Computed values

1. monoclinic Ge₄WPbO₈ (P2/m): LAK density of states within about 0.4 eV of the Fermi level 0.145 states/eV per atom
2. trigonal TiMoS₃Se (P3m1): DFT-LDA density of states within about 0.4 eV of the Fermi level 0.302 states/eV per atom
3. orthorhombic ordered NiP₀.₅As₀.₅ (Amm2), ε = +4.5% along [010], all other strain components zero: DFT (PBEsol) density of states within about 0.4 eV of the Fermi level 0.586 states/eV per atom, energy relative to the unstrained cell 18.52 meV/atom, uniaxial stress, positive in tension 9.869 GPa
4. monoclinic FeCo₂Pt (Cm): DFT (PBEsol) density of states within about 0.4 eV of the Fermi level 1.072 states/eV per atom, spin polarisation near the Fermi level -59.94 %, largest spin moment on one atom 2.847 μB